Calculated properties

CHGNet 0.3.0 (machine-learned potential) run on Mg2Tl (P-62m), (10-10) surface, 7.0 Å film finished: surface energy σ = 0.26 J/m2
PBEsol run on orthorhombic lutetium bismuth oxide LuBiO3 (Pnma), (1 0 0)-oriented surface, 6.1 Å film finished: surface energy σ = 0.87 J/m2
MACE-MPA-0 (machine-learned potential) run on hexagonal CoCu3 intermetallic (P-6m2), (11-20)-oriented surface, 7.5 Å film finished: surface energy σ = 1.66 J/m2
SG4 run on tetragonal ytterbium gold silicide YbAu2Si2 (I4/mmm), (1 0 0)-oriented surface, 4.3 Å film (remark: doubtful: it includes the strain energy of another functional's geometry) finished: surface energy σ = 1.16 J/m2
r²SCAN+D3(BJ) run on tetragonal Ta3In intermetallic (P4/mmm), (1 1 0)-oriented surface, 9.6 Å film finished: surface energy σ = 2.44 J/m2
r2SCAN run on Mg4LaIr2 (P42/mnm), (100) surface, 12.6 Å film finished: surface energy σ = 1.37 J/m2
HSE06 run on CrB-type VB (Cmcm), (100) surface, 9.0 Å film (remark: doubtful: it includes the strain energy of another functional's geometry) finished: surface energy σ = 4.86 J/m2
HSEsol+SOC run on orthorhombic MoPt2 intermetallic (Immm), (1 0 0)-oriented surface, 6.9 Å film (remark: doubtful: it includes the strain energy of another functional's geometry) finished: surface energy σ = 2.95 J/m2